Calculated properties

HgV2O6 (C2/m) by r²SCAN+rVV10 -> formation energy -2.1 eV/atom
NbTe2 (R-3c) by r²SCAN+D4 -> shear modulus 9 GPa, Young's modulus 25 GPa